At the ωB97M-V/SMD//B3LYP-D4 level, the aqueous reaction HCl + Y(OH)2(OY(OH)2(H2O))(H2O) → YCl(OH)2(H2O) + Y(OH)3(H2O) (undissociated molecules at 1 mol/L in pure water, no explicit solvent) (remark: checked against only a few measurements) shows a Gibbs free energy of reaction at 25 °C of -43.8 kJ mol⁻¹ and an Eel(products) − Eel(reactants) of -33.0 kJ mol⁻¹.
According to transition-state theory on ωB97M-V//r2SCAN+rVV10, tricarbonyl(cycloheptatriene)molybdenum adsorbed on a full inhibitor layer of acetylacetone (enol) (bound by Hacac + NH2* → C5H7O2* + NH3; 3.4 per nm²), less one molecule per cell, on amorphous Si₃N₄, surface groups: 4.3 NH₂/nm² + 4.3 NH/nm² (1.16 nm² cell, gas at 10 Pa) (remark: not checked against measurements; one patch of a glass that a learned potential made; the slab has a lower form; with estimated vibrations) has a log10 of the fractional coverage of physisorbed or chemisorbed intact molecules in equilibrium with the gas at 250 °C, not counting reactions of -6.6.
At the HSE06 level, interstitial N in GeAsSe in Pnna (remark: a lower state may be missing; this method missed its lab check) shows an E(+1/0) - E_VBM of 0.67 eV, an E_CBM - E(+1/0) of 1.64 eV, an E(0/−1) - E_VBM of 1.59 eV and an E_CBM - E(0/−1) of 0.72 eV.
At the transition-state theory on ωB97M-V//r2SCAN+rVV10 level, the reaction O-H* + Ru(EtCp)2 → O-Ru(EtCp)* + EtCpH (Ru(EtCp)2 = bis(ethylcyclopentadienyl)ruthenium) at a full inhibitor layer of bis(dimethylamino)dimethylsilane (bound by SiMe2(NMe2)2 + H* → SiC4H12N* + C2H7N; 2.3 per nm²) on hydroxylated m-ZrO₂(1̄11), bridging OH coverage 4.5 nm⁻² (1.33 nm² cell, gas at 10 Pa) (remark: not checked against measurements; from a constrained structure, not a true saddle; the reference layer relaxed to a lower form; with estimated vibrations) shows a log10 of the first-order rate constant for reaction of the adsorbed species, in s⁻¹, at 250 °C of -53.9.
According to ωB97X-D3(BJ), gaseous GeCl2I2 (name: dichlorodiiodogermane) has a ZPE of 0.125 eV, a lowest harmonic vibrational frequency of 68 1/cm and a largest harmonic wavenumber of 460 1/cm.
According to G₀W₀@r2SCAN + r2SCAN relaxation energies, B on N's site in InAl7N8 in Cm (an ordered alloy, on the 2a site with 4 Al neighbours at a mean 1.94 Å) (remark: the host's gap may be too narrow; not converged with the cell's size; not checked against measurements) has an E(−1/−2) - E_VBM of 3.73 eV.
According to HSE06 ΔSCF on r2SCAN+rVV10 geometries, a surface O atom (bonded to H and Si, and to In of the adsorbate; donating an H bond to O; 0.2 Å below the adsorbate-free surface's top heavy atom) beside intact adsorbed InMe3 on silanol-terminated SiO₂ (α-cristobalite, (101) face) with 4.9 single ≡Si–OH sites per nm² (coverage 0.61 per nm²) (remark: its lab check passed, but had no case like this) has a binding energy Eb of the oxygen 1s level with respect to the vacuum level of the surface without adsorbates (calibrated to one measured line) of 538.76 eV and a ΔEB(O 1s) relative to the substrate line of 0.80 eV.
According to LC-ωPBE-D3(BJ)/SMD//B3LYP-D4, the wet-etch reaction in which HCl in water breaks the Si-Si bond of silicon modeled as a Si(OH)₃-SiH₃ cluster (3 further explicit waters, etchant at 1 mol/L, its parts already together, direct path with no adduct) (remark: this method missed its lab check) has a ΔG of the reactant complex vs. separated reactants (25 °C) of 16.2 kJ mol⁻¹, a Gibbs energy of activation Δ‡G at 25 °C referenced to the separated reactants (Si–Cl bond making, Si–Si bond breaking, 2 hydrogen transfers) of 132.9 kJ mol⁻¹ and a product-complex free energy at 25 °C, referenced to the free reactants of -63.1 kJ mol⁻¹.
According to PBE0-D3(BJ)//ωB97X-D3(BJ), gaseous Ir(thd) (name: (2,2,6,6-tetramethyl-3,5-heptanedionato)iridium) (remark: not checked against measurements; a ground state's spin is unsure) has an EA (adiabatic) of 0.64 eV.
At the r2SCAN+rVV10 with HSE06 band edges level, P at an interstitial site in CdI2-type hafnium(IV) sulfide (remark: a lower state may be missing; the guest may have taken a host atom's site; a further charge may be stable) shows a highest stable charge state of 3 e.
According to RPBE-D3(0) on r2SCAN+rVV10 geometries, one H2 molecule on free-standing pristine monolayer h-BN (remark: r2SCAN+rVV10 missed its lab check on the few such cases measured) has an adsorption energy E_ads in the physisorbed state (negative when bound) of -0.059 eV.
At the rev-vdW-DF2 level, an ordered monolayer of the alcohol C8H18O (R-OH → RO* + H*, R = octyl, H* on a surface anion) on adsorbate-free Cu₂O(111) (3.23 molecules per nm², 1 per cell) (remark: this kind of calculation missed its lab check; such changes were mostly too negative; a non-stoichiometric surface may be more stable; protons moved, so the layer isn't quite the equation's product; includes a rearrangement of the surface) shows a Φ_coated − Φ_uncoated (step in E_vac at zero band bending) of -1.89 eV.
According to PBE0-D3(BJ)//ωB97X-D3(BJ), the gas-phase ion-pair dissociation e⁻ + WClBr₂ → WBr₂⁺ + Cl⁻ + e⁻ (remark: not checked against measurements) has a thermochemical threshold Eth(0 K) of 8.76 eV.
At the PBEsol on r2SCAN geometries level, Fe_Al at the (111) intrinsic stacking fault in aluminium in Fm3̄m, cubic (remark: not checked against measurements; the reference site may not be converged; this method finds another magnetic state) shows a segregation energy at the site closest to the fault plane (negative = bound) of 0.108 eV and a segregation energy at the lowest-energy site near the fault (negative = bound) of -0.076 eV.
According to RPBE//rev-vdW-DF2, the SiCl₃N(CH₃)₂* → N(CH₃)₂* + SiCl₃* reaction on silicon-terminated IrSi(011) (axes b < a < c) (remark: only an estimate, as no saddle converged; further bonds break past the saddle; the reactant is unbound in this method, so this means little) has a reaction barrier measured from the adsorbed reactant of 0.34 eV.
According to ωB97M-V/SMD//B3LYP-D4 with no outer waters, [Al(C₁₀H₁₂N₂O₈)]- (solvent: water) (distorted octahedral, singlet, ligand bound by 2 amine N and 4 carboxyl O; ligand, in any protonation state: ethylenediaminetetraacetate) has a highest occupied molecular orbital (HOMO) energy of -10.008 eV, a lowest virtual orbital energy εL (possibly a diffuse state) of 0.819 eV, an implicit-solvent free energy of solvation of -323.6 kJ mol⁻¹ and an electric dipole moment with respect to the center of mass of 19.77 D.
At the CCSD(T)//ωB97X-D3(BJ) level, the gas-phase dissociative electron attachment e⁻ + ZrCl(OH) → Zr(OH) + Cl⁻ (remark: not checked against measurements; a ground state's spin is unsure) shows a thermochemical threshold Eth(0 K) of 1.51 eV.
At the RPBE level, a normal Zn-O bond near the amorphous SiO₂/amorphous InGaZnO₄ interface (model 2) (0.1 Å into the amorphous SiO2 from interface 1, total charge 0, reaction: Zn-O + H2 → Zn-H + H-O) (remark: one path at one site in one model; may include a change elsewhere in the stack; not checked against measurements) shows an energy of the reaction-path starting point relative to the neutral site and H₂ at infinite separation of 0.55 eV, a transition-state energy, ETS, with the bare neutral site and H₂ in the gas phase as the energy zero of 1.93 eV and a final-state energy relative to the isolated neutral site and gas-phase H₂ of 0.55 eV.
At the r2SCAN on HSE06 geometries level, Se on Si's site next to a vacancy of Si in diamond cubic Si in Fd-3m (charge 0, spin 1, about C3v symmetry, nucleus: Si with 4 Si at 2.36 to 2.37 Å, 3.99 Å from the atom with the most spin, mean of 6 alike) (remark: the ground state is unsure; the isotropic part lacks core polarization) shows a ²⁹Si a_iso of -13.4 MHz and an axial component b of the ²⁹Si hyperfine tensor (A∥ = a + 2b) of -2.02 MHz.
At the ωB97M-V/SMD//B3LYP-D4 with no outer waters level, aqueous [CoCl(H2O)5]²⁺ (octahedral, singlet) shows a q_IAO(Co) of 1.43 e, an IAO-derived charge of ligand Cl of -0.53 e, a mean net charge per inner-sphere water molecule in the intrinsic atomic orbital basis of 0.22 e and a highest IAO charge on any H atom of 0.458 e.
According to scalar-relativistic r2SCAN, the Ni + Cd system (two neutral atoms in free space) (lowest electronic state found, classical scattering by the repulsive part of the potential, by centre-of-mass energy) (remark: not checked against measurements) has a MTCS at 100 eV of 4.28 Å², a MTCS at 300 eV of 2.68 Å², a MTCS at 1000 eV of 1.45 Å² and a MTCS at 3000 eV of 0.784 Å².
At the HISS level, self-trapped holes (a peroxide at charge +2) in amorphous Ga-Zn oxide (Ga:Zn = 5:1) (on atoms within a few Å of an O site at the top of the valence band, originally bonded to Ga at 1.75 Å, Ga at 1.79 Å) (remark: a learned potential made the glass; not checked against measurements, and a related check on crystals missed; a single hole may be bound too weakly; one site in one model) shows a correlation energy U including structural relaxation of -0.29 eV.
At the ωB97M-V//ωB97X-D3(BJ) level, the dissociation of an isolated GaFCl₂ molecule into GaCl₂ and F⁻ upon capture of a free electron (remark: not checked against measurements) shows a thermochemical threshold Eth(0 K) of 1.81 eV.
According to r2SCAN-D4//ωB97X-D3(BJ), the gas-phase dissociation SnCl4(PMe3) → SnCl4 + PMe3 (remark: not checked against measurements) has a bond strength (BDE, 0 K) of 0.98 eV.
At the RPBE level, the Σ9 (111)/(-1-15)[1-10] asymmetric tilt grain boundary in rock-salt TiN (remark: not checked against measurements; a lower structure may exist) shows a γGB of 2.087 J/m².
According to r²SCAN, V_O with added S near the a-Al₂O₃/a-In₃GaZn₂O₈ interface (0.4 Å into the amorphous In3GaZn2O8 from interface 1) (remark: one site in one model; the glass itself may hold the carrier; the passivant doesn't stay bonded at the defect; includes a wider rearrangement of the stack; an unsure charge correction; the same calculation in HSE06 missed its lab check) has a +4/+2 CTL referenced to the VBM of amorphous In₃GaZn₂O₈ of 0.83 eV and a +4/0 CTL referenced to the VBM of amorphous In₃GaZn₂O₈ of 0.91 eV.
At the HSE06 on r2SCAN geometries level, an O atom (bonded to 2 In and 1 Ga at 1.84 to 2.15 Å) in amorphous In-Ga-Zn oxide (In:Ga:Zn = 3:1:2) (defect-free, quenched sample 7) (remark: such values missed their lab check; a learned potential made the glass) shows a ¹⁷O quadrupolar coupling constant C_Q of 3.81 MHz.
According to r2SCAN+rVV10, the reaction Si-N + H2O → Si-OH + H-N of one molecule with one Si-N bond in silicon-rich a-SiN:H ([H] = 13 at.%, cell composition Si₅₂N₅₆H₁₆) (at one 1.81 Å bond picked for a low product, with the attacked Si bonded to 1 H, 2 N and 1 Si, and the leaving N to 3 Si at angles of 107° and 133° to the bond, in the product) (remark: the glass is a bond-switching model) has a net Bader charge of the silicon atom under attack of 2.34 e, a partial charge (Bader) on the leaving N of -1.97 e, a Bader effective charge of the O atom originating from the molecule of -1.44 e and a partial charge (Bader) on the transferred H of 0.44 e.
At the transition-state theory on HSE06-D3(BJ)//r2SCAN+rVV10 level, the reaction O-H* + Ru(EtCp)2 → O-Ru(EtCp)* + EtCpH (Ru(EtCp)2 = bis(ethylcyclopentadienyl)ruthenium) at a full inhibitor layer of butylphosphonic acid (bound by BuPO3H2 + OH* → PC4H10O3* + H2O; 3.3 per nm²), less one molecule per cell, on a-HfO₂ with a surface OH coverage of 6.7 per nm² (1.19 nm² cell, gas at 10 Pa) (remark: not checked against measurements; an unconfirmed saddle; one patch of a glass that a learned potential made; with estimated vibrations) shows a lg(r_net / s⁻¹) per site, competing pathways excluded, T = 150 °C of -15.3, a lg(r_net / s⁻¹) per site, competing pathways excluded, T = 250 °C of -11.1 and a lg(r_net / s⁻¹) per site, competing pathways excluded, T = 350 °C of -9.6.
According to RPBE, Cu at the Σ19 (116)[1-10] symmetric tilt grain boundary in bcc Mo (1.63 solute atoms per nm²) (remark: the same calculation in r2SCAN missed its lab check) has a ΔE_seg of the lowest-energy segregation site vs. the most stable bulk Mo site (negative = favourable) of -1.16 eV.
At the r²SCAN level, an O atom (bonded to 3 Hf at 2.06 to 2.14 Å; 5.4 Å into the monoclinic HfO2(001) from the electrode's outer plane) in a stack of monoclinic-phase HfO₂(001) capacitor with TaC(001) electrodes (remark: one small model of the interface) shows a topological (Bader) charge of O in the ground state of -1.35 e and a screening charge (electrons gained) on the core-hole atom in bands within roughly 1 eV of EF of 0.00.
According to r2SCAN-D4//ωB97X-D3(BJ), dissociative electron attachment to gas-phase SnF₄(PH₃) producing SnF₄⁻ and PH₃ (remark: not checked against measurements) has a thermochemical threshold Eth(0 K) of -1.92 eV.